1. aminated monoclinic HfO2(001), with 3.8 bridging NH2 and 3.8 bridging OH per nm², reaction N-H* + HfCl4 → N-HfCl3* + HCl, 1.06 nm² cell: optB88-vdW//r2SCAN+rVV10 (remark: not checked against measurements; the slab has a lower form) final-state energy with products adsorbed, relative to reactants at infinite separation -1.18 eV, overall reaction energy, separated reactants to separated products -0.77 eV, product desorption energy 0.40 eV